With PET-MAD, we obtain for the (130) surface plane of Mg2Pt5 in Ibam a machine learning force field (MLFF) energy of nondissociative H2O adsorption at MLFF-relaxed geometries of -1.01 eV.

Calculations on the (100) surface plane of Ni11Pt20Cu4Au4Zn3 in Cmmm with PET-MAD yield a machine learning force field (MLFF) energy of nondissociative H2O adsorption at MLFF-relaxed geometries of -0.19 eV.

Calculations on the (011) surface of Ni25RhPt5AuGe30BAs in Pm with PET-MAD yield a machine learning force field (MLFF) energy of nondissociative H2O adsorption at MLFF-relaxed geometries of -0.34 eV.

With PET-MAD, we obtain for the (100) surface plane of V5S8 in C2/m a machine learning force field (MLFF) energy of nondissociative H2O adsorption at MLFF-relaxed geometries of -0.53 eV.

With PET-MAD, we obtain for the (021) surface plane of Ti7SnO16 in P21/m a machine learning force field (MLFF) energy of nondissociative H2O adsorption at MLFF-relaxed geometries of -0.94 eV.

Calculations on the (40-3) surface of Ti2BC in C2/m with PET-MAD yield a machine learning force field (MLFF) energy of nondissociative H2O adsorption at MLFF-relaxed geometries of -1.24 eV.

With PET-MAD, we obtain for the (111) surface plane of Co8Ni13B6Sb2 in Fm-3m a machine learning force field (MLFF) energy of nondissociative H2O adsorption at MLFF-relaxed geometries of -0.91 eV.